When orthorhombic Al₂PbSe₂S₂ [Cccm] is calculated with r²SCAN+rVV10 shifted to the HSE06 gap, the onset of direct absorption at 1 per μm is 3.33 eV, the calculated onset above band gap is 0.31 eV, the onset of direct absorption at 10 per μm is 3.43 eV, the direct absorption at 589 nm is 0.00 per μm and the efficiency of an ideal solar cell 0.5 μm thick by direct absorption is 2.2 %.

We ran r²SCAN on orthorhombic PdRhLa₂Ge₄ [Amm2] and found that its volume is 20.9 Å³ per atom.

We ran r²SCAN on tetragonal Au₂ZrSc₂ [P4/mbm] and found that its resistivity times mean free path along worst axis is 23.4 ×10⁻¹⁶ Ω m².

We ran r²SCAN+rVV10 on tetragonal Ba₃Sb₂ (tribarium diantimonide) [I4̄2d] and found that its electron mass (in the ab plane) is 1.0 m_e and its electron mass (along c) is 0.30 m_e.